Calculated properties

LaAgZnAs2 (P3m1), holes by r2SCAN + spin-orbit coupling (remark: The undoped crystal's own electrons and holes change the coefficient by 10 μV/K or more up to 10¹⁸ per cm³ at 600 K and up to 10¹⁹ at 900 K, and the second set's often at heavier doping and lower temperature too. Those values hang on the gap, and on giving electrons and holes the same relaxation time. r2SCAN usually makes a gap too narrow. HSE06 gives these bands a gap of 0.71 eV) -> Seebeck coefficient α for a doping density of 1e+18/cm³ at 900 K 115 μV/K, Seebeck coefficient α for a doping density of 1e+19/cm³ at 900 K 342 μV/K, Seebeck coefficient α for a doping density of 1e+20/cm³ at 900 K 225 μV/K, Seebeck coefficient α for a doping density of 1e+21/cm³ at 900 K 114 μV/K
trigonal lithium hexafluorozirconate, CB electrons by HSE06 + spin-orbit coupling (remark: The electrons are so heavy that they may hop rather than move in bands, which the calculation assumes) -> Seebeck coefficient α for a doping density of 1e+18/cm³ at 900 K -913 μV/K, Seebeck coefficient α for a doping density of 1e+19/cm³ at 900 K -715 μV/K, Seebeck coefficient α for a doping density of 1e+20/cm³ at 900 K -517 μV/K, Seebeck coefficient α for a doping density of 1e+21/cm³ at 900 K -318 μV/K
ZrP2O7 (Pnnm), holes by r2SCAN + spin-orbit coupling -> Seebeck coefficient α for a doping density of 1e+18/cm³ at 900 K 794 μV/K, Seebeck coefficient α for a doping density of 1e+19/cm³ at 900 K 596 μV/K, Seebeck coefficient α for a doping density of 1e+20/cm³ at 900 K 398 μV/K, Seebeck coefficient α for a doping density of 1e+21/cm³ at 900 K 204 μV/K
rocksalt sodium chloride, CB electrons by HSE06 + spin-orbit coupling -> Seebeck coefficient α for a doping density of 1e+18/cm³ at 900 K -518 μV/K, Seebeck coefficient α for a doping density of 1e+19/cm³ at 900 K -322 μV/K, Seebeck coefficient α for a doping density of 1e+20/cm³ at 900 K -143 μV/K
SbTeSe (C2/m, #12), free holes by r2SCAN + spin-orbit coupling (remark: The undoped crystal's own electrons and holes change the coefficient by 10 μV/K or more up to 10¹⁹ per cm³ at 300 K, up to 10²⁰ at 600 K and up to 10²⁰ at 900 K, and the second set's often at heavier doping and lower temperature too. Those values, of which some even have their sign reversed, hang on the overlap, and on giving electrons and holes the same relaxation time. r2SCAN can close a real gap. HSE06 gives these bands a gap of 0.21 eV) -> Seebeck coefficient α for a doping density of 1e+18/cm³ at 900 K -21 μV/K, Seebeck coefficient α for a doping density of 1e+19/cm³ at 900 K -12 μV/K, Seebeck coefficient α for a doping density of 1e+20/cm³ at 900 K 76 μV/K, Seebeck coefficient α for a doping density of 1e+21/cm³ at 900 K 138 μV/K
MgIn2Te4 (I-4), holes by HSE06 + spin-orbit coupling -> Seebeck coefficient α for a doping density of 1e+18/cm³ at 900 K 650 μV/K, Seebeck coefficient α for a doping density of 1e+19/cm³ at 900 K 452 μV/K, Seebeck coefficient α for a doping density of 1e+20/cm³ at 900 K 260 μV/K, Seebeck coefficient α for a doping density of 1e+21/cm³ at 900 K 102 μV/K
Ba3Ti2O7 (I4/mmm, #139), CB electrons by r2SCAN + spin-orbit coupling -> Seebeck coefficient α for a doping density of 1e+18/cm³ at 900 K -655 μV/K, Seebeck coefficient α for a doping density of 1e+19/cm³ at 900 K -457 μV/K, Seebeck coefficient α for a doping density of 1e+20/cm³ at 900 K -260 μV/K, Seebeck coefficient α for a doping density of 1e+21/cm³ at 900 K -81 μV/K
K2AgBi (Cmcm), electrons by HSE06 + spin-orbit coupling -> Seebeck coefficient α for a doping density of 1e+18/cm³ at 900 K -462 μV/K, Seebeck coefficient α for a doping density of 1e+19/cm³ at 900 K -278 μV/K, Seebeck coefficient α for a doping density of 1e+20/cm³ at 900 K -154 μV/K
AgTeSe3 (C2/m, #12), CB electrons by r2SCAN + spin-orbit coupling (remark: The undoped crystal's own electrons and holes change the coefficient by 10 μV/K or more up to 10²⁰ per cm³ at 300 K, up to 10²⁰ at 600 K and up to 10²⁰ at 900 K, and the second set's often at heavier doping and lower temperature too. Those values hang on the overlap, and on giving electrons and holes the same relaxation time. r2SCAN can close a real gap. HSE06 gives these bands a gap of 0.16 eV) -> Seebeck coefficient α for a doping density of 1e+18/cm³ at 900 K -39 μV/K, Seebeck coefficient α for a doping density of 1e+19/cm³ at 900 K -41 μV/K, Seebeck coefficient α for a doping density of 1e+20/cm³ at 900 K -58 μV/K, Seebeck coefficient α for a doping density of 1e+21/cm³ at 900 K -58 μV/K
sodium hexanitrorhodate(III) (Na3Rh(NO2)6) (R-3m, #166), free holes by HSE06 + spin-orbit coupling -> Seebeck coefficient α for a doping density of 1e+18/cm³ at 900 K 806 μV/K, Seebeck coefficient α for a doping density of 1e+19/cm³ at 900 K 608 μV/K, Seebeck coefficient α for a doping density of 1e+20/cm³ at 900 K 409 μV/K, Seebeck coefficient α for a doping density of 1e+21/cm³ at 900 K 208 μV/K
sodium octafluoroprotactinate(V) (Na3PaF8) (I4/mmm, #139), free holes by HSE06 + spin-orbit coupling -> Seebeck coefficient α for a doping density of 1e+18/cm³ at 900 K 894 μV/K, Seebeck coefficient α for a doping density of 1e+19/cm³ at 900 K 696 μV/K, Seebeck coefficient α for a doping density of 1e+20/cm³ at 900 K 498 μV/K, Seebeck coefficient α for a doping density of 1e+21/cm³ at 900 K 302 μV/K
Zn6VO4(PO4)3 (P1), holes by HSE06 + spin-orbit coupling (remark: The holes are so heavy that they may hop rather than move in bands, which the calculation assumes) -> Seebeck coefficient α for a doping density of 1e+18/cm³ at 900 K 829 μV/K, Seebeck coefficient α for a doping density of 1e+19/cm³ at 900 K 630 μV/K, Seebeck coefficient α for a doping density of 1e+20/cm³ at 900 K 432 μV/K, Seebeck coefficient α for a doping density of 1e+21/cm³ at 900 K 235 μV/K